MoOCl3(ads) on CH3-precovered Mo(110) with a CH3 areal density of 7.1 × 10^14 cm⁻², slab cell with a surface area of 1.12 nm² by rev-vdW-DF2 (remark: this method missed its lab check on clean surfaces; the layer rearranges into a higher form than its reference, and a lower one may exist) -> E_ads (negative if bound) -2.74 eV
SiMe3(NMe2) adsorbed on fluorinated monoclinic ZrO2(001), with 7.5 bridging F per nm², coverage 0.93 per nm², intact by RPBE-D3//r²SCAN+rVV10 (remark: not checked against measurements) -> adsorption energy E_ads (negative = exothermic) -1.04 eV
O2(ads) on CO-precovered Ru(0001) with a CO areal density of 9.8 × 10^14 cm⁻², slab cell with a surface area of 1.02 nm² by optB88-vdW//rev-vdW-DF2 (remark: the same calculation in rev-vdW-DF2 missed its lab check on clean surfaces) -> E_ads (negative if bound) -1.90 eV
O2(ads) on CH2CHCH2-precovered Rh(211) with a CH2CHCH2 areal density of 2.8 × 10^14 cm⁻², slab cell with a surface area of 1.07 nm² by RPBE//rev-vdW-DF2 (remark: the same calculation in rev-vdW-DF2 missed its lab check on clean surfaces) -> E_ads (negative if bound) -1.02 eV